DFT results

We ran r²SCAN+rVV10//rev-vdW-DF2 on hydrogen adatom on CH2CHCH2-precovered rhodium (111) (2.0 × 10¹⁴ CH2CHCH2 per cm²) (in-plane cell area 1.01 nm²) (remark: the same calculation in rev-vdW-DF2 missed its lab check on clean surfaces; the slab's lower magnetic state isn't used) and found that its ΔE_form, H2(g) reference is -0.64 eV and its change in adsorption energy relative to the clean surface (positive = weaker binding) is 0.00 eV.
When CH3NCH adsorbed on Si-terminated CoSi2(111) is calculated with RPBE//rev-vdW-DF2 (remark: the same calculation in rev-vdW-DF2 missed its lab check), the formation energy w.r.t. CH4(g) + NH3(g) + H2(g) is 2.81 eV.
When a substitutional nitrogen impurity (N_O) in amorphous In2O3 (O site, host d(O–In) = 2.06, 2.13, 2.21, 2.44 Å, EF = E_CBM, μ = ½E(N2) and ½E(O2)) is calculated with DD-PBE0 (remark: a learned potential made the glass; not checked against measurements, and a related check on crystals missed; a single hole may be bound too weakly; one site in one model), the formation energy of the defect in the 0 charge state is 4.92 eV.
When cyclo-CCCHCHCH adsorbed on Ru(10-11) is calculated with RPBE//rev-vdW-DF2 (remark: the same calculation in rev-vdW-DF2 missed its lab check), the formation energy referenced to gas-phase CH4 and H2 is 6.36 eV.
When N/Ti-terminated TiN(100) with adsorbed TiNI is calculated with r²SCAN+rVV10//rev-vdW-DF2 (remark: the same calculation in rev-vdW-DF2 missed its lab check), the formation energy (reference phases: Ti(s), HI(g), NH3(g), H2(g)) is -2.15 eV.
We ran r²SCAN+rVV10//rev-vdW-DF2 on CH2NC adsorbed on Si-terminated IrSi(011) (axes b < a < c) (remark: the same calculation in rev-vdW-DF2 missed its lab check) and found that its formation energy w.r.t. CH4(g) + NH3(g) + H2(g) is 3.22 eV.
When interstitial molecular O2 in amorphous indium gallium oxide (In:Ga = 2:1) (located by a void, where at net charge 0 it sits as triplet molecular O2, one O free of metal bonds and the other forming a 2.62 Å In–O bond, electron chemical potential at the CBM, gaseous O2 as reference state) is calculated with HSE06 (relaxed in HSE06) (remark: a learned potential made the glass; not checked against measurements, and a related check on crystals missed; without dispersion; one site in one model; the glass itself moved as HSE06 relaxed it), the formation energy of the defect in the 0 charge state is 2.13 eV, the formation energy of the defect in the -1 charge state is 1.36 eV and the formation energy of the defect in the -2 charge state is 0.55 eV.
When CH3C(CH3)N adsorbed on Ni(111) is calculated with optB88-vdW//rev-vdW-DF2 (remark: the same calculation in rev-vdW-DF2 missed its lab check), the formation energy w.r.t. CH4(g) + NH3(g) + H2(g) is 1.69 eV.
We ran rev-vdW-DF2 on SiSiSi on the (110) surface of molybdenum (remark: this method missed its lab check) and found that its formation energy referenced to gas-phase SiH4 and H2 is -3.36 eV.
We ran r²SCAN on N on O's site in amorphous In-Ga-Zn oxide (In:Ga:Zn = 1:4:1) (at an O site originally bonded to Ga at 1.82 Å, Ga at 2.03 Å, Ga at 2.18 Å, In at 2.34 Å, Fermi level at the conduction band minimum, against ½N2 and ½O2) (remark: a learned potential made the glass; not checked against measurements, and a related check on crystals missed; a single hole may be bound too weakly; one site in one model) and found that its formation energy of the defect in the 0 charge state is 4.70 eV.
We ran r²SCAN on interstitial Cl in amorphous In-Ga-Zn oxide (In:Ga:Zn = 4:1:1) (at a site where it rests at charge -1 as a chloride ion, with Cl bonded to Zn at 2.31 Å, Zn at 2.52 Å, In at 2.63 Å, Fermi level at the conduction band minimum, against ½Cl2) (remark: a learned potential made the glass; not checked against measurements; one site in one model; includes a lasting rearrangement of the glass) and found that its formation energy of the defect in the -1 charge state is -0.85 eV.
We ran optB88-vdW//rev-vdW-DF2 on Al(N(CH3)2)2Cp adsorbed on Al/Rh-terminated RhAl(110) (remark: the same calculation in rev-vdW-DF2 missed its lab check; some starts fell apart, so it may be short-lived) and found that its formation energy E_f with respect to Al(N(CH3)2)2Cp(g) is -2.71 eV and its formation energy (reference phases: Al(s), CH4(g), NH3(g), H2(g)) is 6.21 eV.
When CH3CNCH3(ads) on RuAl(100) with Al termination is calculated with RPBE//rev-vdW-DF2 (remark: the same calculation in rev-vdW-DF2 missed its lab check), the formation energy w.r.t. CH4(g) + NH3(g) + H2(g) is 3.24 eV.
When Mo((CH3)3CNH)(NH2) adsorbed on Mo/N-terminated β-Mo2N(001) is calculated with rev-vdW-DF2 (remark: this method missed its lab check; the program warned about an electronic state), the formation energy (reference phases: Mo(s), CH4(g), NH3(g), H2(g)) is 0.91 eV.
We ran HSE on the H interstitial near the interfaces of a Hf0.5Zr0.5O2/SiO2/Si(001) gate stack (2.0 Å into the amorphous Hf0.5Zr0.5O2 from interface 3, the second interface of SiO2 with Hf0.5Zr0.5O2, bonded to 1 O at charge +1, bonded to 1 Hf + 1 Zr at charge -1, Fermi level at the VBM of Si, against H2 molecules) (remark: one site in one model; not checked against measurements) and found that its formation energy, charge state +1 is -0.07 eV.
When CH3CCHCCH2 adsorbed on Al/Ni-terminated NiAl(110) is calculated with RPBE//rev-vdW-DF2 (remark: the same calculation in rev-vdW-DF2 missed its lab check), the formation energy referenced to gas-phase CH4 and H2 is 7.14 eV.
We ran rev-vdW-DF2 on CH3O adsorbed on Al-terminated Al3Ti(110) (remark: this method missed its lab check) and found that its formation energy w.r.t. CH4(g) + H2O(g) + H2(g) is -0.27 eV.
We ran DD-PBE0 on an O vacancy holding one H in amorphous In-Ga-Zn oxide (In:Ga:Zn = 5:1:3) (mean over sites, Fermi level at the conduction band minimum, against ½O2 and ½H2) (remark: a learned potential made the glass; not checked against measurements; some of its traps are shallow in r2SCAN, and may ionise in a larger cell) and found that its formation energy of the defect in the -1 charge state is 4.60 eV.
When near-interface N vacancy in Si4O5N2/Si(001) (1.9 Å deep in amorphous Si4O5N2 measured from interface 2, site bonded to 3 Si atoms, Fermi level at the VBM of Si, N2 molecules as reservoir) is calculated with HSE (remark: one site in one model; the defect moves or rebonds away from this site; not checked against measurements), the formation energy, charge state +1 is 2.90 eV.
When a peroxo species hosting self-trapped holes (charge state +2) in amorphous InGaZnO4 from a 3 K/ps quench (on atoms within a few Å of an O site at the top of the valence band, originally bonded to Ga at 1.86 Å, Zn at 1.88 Å, In at 2.10 Å, Zn at 2.15 Å, Fermi level at the conduction band minimum, against the perfect film) is calculated with HISS (remark: a learned potential made the glass; not checked against measurements, and a related check on crystals missed; one site in one model), the formation energy of the defect in the +2 charge state is 4.20 eV.
We ran HISS on F at an interstitial site in amorphous In-Ga-Zn oxide (In:Ga:Zn = 1:3:2 at. ratio) (fluoride site at q = -1, bond lengths F–In 2.12 and 2.39 Å, F–Zn 2.35 Å, EF at the CBM, referenced to ½F2) (remark: a learned potential made the glass; not checked against measurements; one site in one model) and found that its formation energy of the defect in the -1 charge state is -4.10 eV.
We ran r²SCAN+rVV10//rev-vdW-DF2 on CH3NH adsorbed on the Si-terminated (112) surface of tetragonal MoSi2 (remark: the same calculation in rev-vdW-DF2 missed its lab check) and found that its formation energy w.r.t. CH4(g) + NH3(g) + H2(g) is -0.13 eV.
We ran r²SCAN on molecular N2 trapped interstitially in an amorphous In/Ga/Zn oxide, In:Ga:Zn = 2:1:2 (adjacent to a void, where the charge 0 state is an N2 molecule with one N bound to In (2.59 Å) and one bound to no metal, Fermi energy at the conduction band edge, relative to gaseous N2) (remark: a learned potential made the glass; not checked against measurements; without dispersion; one site in one model) and found that its formation energy of the defect in the 0 charge state is 0.66 eV.
When CHC adsorbed on Si-terminated ZrSi2(021) (axes c < a < b) is calculated with optB88-vdW//rev-vdW-DF2 (remark: the same calculation in rev-vdW-DF2 missed its lab check), the formation energy referenced to gas-phase CH4 and H2 is 2.69 eV.
When NH2 on the (111) surface of iridium is calculated with r²SCAN+rVV10//rev-vdW-DF2 (remark: the same calculation in rev-vdW-DF2 missed its lab check), the formation energy referenced to gas-phase NH3 and H2 is -0.61 eV.
We ran rev-vdW-DF2 on Al(iPr-amd)Cl adsorbed on Al/Co-terminated CoAl(110) (iPr-amd: N,N'-diisopropylacetamidinate) (remark: this method missed its lab check; the program warned about an electronic state) and found that its E_form (ref. Al(s), CH4(g), NH3(g), HCl(g), H2(g)) is 2.26 eV.
We ran HSE on a vacant Si site near the SiO2/Si(001) interface (structural model 3) (at a depth of 8.8 Å in the Si from interface 2, site bound to 4 Si, Fermi energy at the Si valence band edge, Si as reference state) (remark: one site in one model; a nearby site is lower; a lower state of another sort isn't counted; the defect moves or rebonds away from this site; the carrier is trapped on other atoms nearby; not checked against measurements) and found that its formation energy, charge state -2 is 5.72 eV.
When SiHI(ads) on TaSi2(10-12) with Si termination is calculated with r²SCAN+rVV10//rev-vdW-DF2 (remark: the same calculation in rev-vdW-DF2 missed its lab check), the formation energy w.r.t. SiH4(g) + HI(g) + H2(g) is -1.80 eV.
We ran optB88-vdW//rev-vdW-DF2 on Ta(CH3O)(NH3)* on the N-terminated ε-TaN(10-11) surface (remark: the same calculation in rev-vdW-DF2 missed its lab check) and found that its E_form (ref. Ta(s), CH4(g), H2O(g), NH3(g), H2(g)) is -1.47 eV.
We ran r²SCAN+rVV10//rev-vdW-DF2 on AlH(dmap) adsorbed on Cu(111) (dmap: 1-dimethylamino-2-propoxide) (remark: the same calculation in rev-vdW-DF2 missed its lab check) and found that its E_form (ref. Al(s), CH4(g), H2O(g), NH3(g), H2(g)) is 2.26 eV.
When Ni(PF3)3 on the Ni/Si-terminated NiSi(010) surface (b < a < c setting) is calculated with RPBE//rev-vdW-DF2 (remark: the same calculation in rev-vdW-DF2 missed its lab check; the surface itself rearranges), the formation energy (reference phases: Ni(s), HF(g), PH3(g), H2(g)) is -4.85 eV.
When Ru(CH3NC(CH3)NCH2) adsorbed on Ru/Si-terminated CsCl-type RuSi(110) is calculated with optB88-vdW//rev-vdW-DF2 (remark: the same calculation in rev-vdW-DF2 missed its lab check), the formation energy (reference phases: Ru(s), CH4(g), NH3(g), H2(g)) is 4.84 eV.